Simulation summary

formula; space group; system; theory; calculated E_g (direct) [eV]
Pb5Se6Sr; C2/m, #12; cell parameters taken from SrCa5Se6; DFT-HSE06; 1.146